r2SCAN+U run on NiFeGaO4 (space group P4122) finished: net magnetic moment = 0.0 μB/atom
r2SCAN+U run on ZnCoAl4O8 (space group F-43m, cubic) finished: net magnetic moment = 0.0 μB/atom